Formula  Case  Functional  Remark  Spin-up minus spin-down s-electron count in the atomic PAW sphere [electrons]  p contribution to the atom's net spin in its projector augmented-wave (PAW) sphere [electrons]  on-site d spin population (PAW sphere) [electrons]
amorphous InGaZnO₄ with a low mass density of 5.53 g cm⁻³  Zn atom (neighbours O at 1.85, 1.96, 1.99 and 2.04 Å; nearest metal In at 3.08 Å; 3.91 Å from the defect) at interstitial H (charge 0; as H on metal; nearest metals Zn at 1.7 Å, Zn at 1.7 Å, Ga at 3.0 Å, Zn at 3.3 Å and In at 3.4 Å)  HSE06 on r2SCAN geometries  a learned potential made the glass; the structure isn't a minimum in HSE06; this form is never the stable one in HSE06  0.003  0.005  0.007